Calculated properties

Calculations on tetragonal PTO (space group P4mm) with B3LYP (remark: it relaxed far from the starting structure) yield a lattice constant a of 3.825 Å and a lattice constant c of 4.935 Å. As measured, it has a = 3.896 Å (perovskite cell, c/a 1.063).